{"compound": "Ta9S5", "space_group": "Aem2", "method": "r2SCAN meta-GGA", "modulus of elasticity in shear [GPa]": 77, "Young's modulus [GPa]": 195}
{"compound": "AlHI2", "space_group": "P21", "method": "r2SCAN+rVV10", "incompressibility [GPa]": 8}
{"compound": "Ca2Rh3Si(20-25) slab", "space_group": "R-3m", "method": "r2SCAN meta-GGA", "vacuum work function [eV]": 3.19}
{"compound": "alpha-MoO3", "space_group": "Pnma", "method": "r2SCAN+U", "formation enthalpy [eV/atom]": -1.87, "measured": "formation enthalpy = -180.3 kcal/mol (orthorhombic MoO3 type, 298 K)"}
{"compound": "Zn5In4As4Te5", "space_group": "Imm2", "method": "r2SCAN with spin-orbit coupling", "r2SCAN Rashba fraction of the CBM spin texture [%]": 0.00, "valley splitting at the valence band maximum (r2SCAN) [meV]": 0.000}
{"compound": "Ba2SrTeO6", "space_group": "R-3", "method": "HSE06 hybrid DFT", "calculated direct band gap [eV]": 5.41, "calculated band gap in the presence of spin-orbit coupling [eV]": 5.29}
{"compound": "sodium hexahydroxogermanate(IV) (Na2Ge(OH)6)", "space_group": "R-3", "method": "r2SCAN+rVV10", "calculated band gap [eV]": 4.98}
{"compound": "SrLa2Y9Zn2S10", "space_group": "P4/nmm", "method": "r2SCAN meta-GGA", "formation enthalpy [eV/atom]": -1.97}
{"compound": "VWO5", "space_group": "P4/n", "method": "r2SCAN+U+rVV10", "maximum local moment m_max [μ_B]": 0.69, "magnetic polarization J [T]": 0.00, "energy gain of the FM state over the most stable alternative spin configuration [meV per magnetic atom]": -4.7}
{"compound": "Ca2CrTiO6", "space_group": "P21/c", "method": "r2SCAN+U", "magnetic moment [μ_B/atom]": 0.20}
{"compound": "post-aragonite strontium carbonate(121) slab", "method": "r2SCAN+rVV10", "remark": "a learned potential puts a cut that couldn't be used 0.23 J/m² lower", "semilocal EA [eV]": 0.76, "semilocal IP [eV]": 6.05}
{"compound": "Cd14SnSe16", "space_group": "Cm", "method": "r2SCAN+rVV10", "incompressibility [GPa]": 44}
{"compound": "MgPdTe", "space_group": "F-43m", "method": "GGA-PBEsol", "average volume per atom [Å³/atom]": 21.1}
{"compound": "Mg3(BO3)2", "space_group": "Pnnm", "method": "HSE06 hybrid DFT", "calculated direct band gap [eV]": 7.62}
{"compound": "LiScCuAl", "space_group": "F-43m", "method": "r2SCAN meta-GGA", "magnetic moment [μ_B/atom]": 0.00}
{"compound": "Li2ScHfN3", "space_group": "P21/m", "method": "the RPA on the rivals' mixture (on r2SCAN's orbitals)", "E_RPA(compound) − E_RPA(competing phases) [meV atom⁻¹]": 7}
{"compound": "Zn4Re2Te5O26", "space_group": "P-3", "method": "r2SCAN+rVV10", "incompressibility [GPa]": 68}
{"compound": "Nd5GaGe2O13", "space_group": "P21/m", "method": "HSE06 hybrid DFT", "remark": "4f levels left out", "calculated direct band gap [eV]": 5.34}
{"compound": "Rb3VSe4(011) slab", "space_group": "Pnma", "method": "r2SCAN+rVV10", "specific surface energy [J/m2]": 0.30}
{"compound": "Na2DyTcO6", "space_group": "P21/c", "method": "r2SCAN meta-GGA", "average volume per atom [Å³/atom]": 12.5}
{"compound": "Ba6Ga12O23(O2)", "space_group": "C2", "method": "r2SCAN meta-GGA", "volumetric mass density [g/cc]": 5.09, "energy above the convex hull of competing phases [meV atom⁻¹]": 28, "cohesive energy per atom [eV/atom]": 5.10}
{"compound": "Ta2WC2", "space_group": "Immm", "method": "r2SCAN meta-GGA", "formation enthalpy [eV/atom]": -0.44}
{"compound": "Nb4VS4", "space_group": "C2/m", "method": "GGA-PBEsol", "volumetric mass density [g/cc]": 6.28, "energy above the convex hull of competing phases [meV atom⁻¹]": 22, "density of states at the Fermi level [per eV per atom]": 0.57}
{"compound": "La3SmNi4", "space_group": "P3m1", "method": "r2SCAN meta-GGA", "remark": "4f moments left out", "magnetic moment [μ_B/atom]": 0.00}
{"compound": "strontium hexagallate (SrGa12O19)", "space_group": "P63mc", "method": "HSE06 hybrid DFT", "average volume per atom [Å³/atom]": 10.4}
{"compound": "PbZn2GeO6", "space_group": "R3", "method": "r2SCAN meta-GGA", "calculated band gap [eV]": 1.29}
{"compound": "rubidium niobate (RbNbO3)", "space_group": "R3m", "method": "r2SCAN meta-GGA", "formation enthalpy [eV/atom]": -2.71}
{"compound": "ZnScGaTiO6", "space_group": "P21/m", "method": "r2SCAN meta-GGA", "average volume per atom [Å³/atom]": 11.6}
{"compound": "CaMgTe2", "space_group": "R-3m", "method": "HSE06 hybrid DFT", "calculated band gap [eV]": 2.39}
{"compound": "ZnWN2", "space_group": "R3m", "method": "r2SCAN meta-GGA", "formation enthalpy [eV/atom]": -0.43}
{"compound": "Rh5Cu3Ga11(11-20) slab", "space_group": "R3m", "method": "r2SCAN meta-GGA", "vacuum work function [eV]": 4.72}
{"compound": "Na3Sr2TaO6", "space_group": "Fddd", "method": "r2SCAN meta-GGA", "incompressibility [GPa]": 76}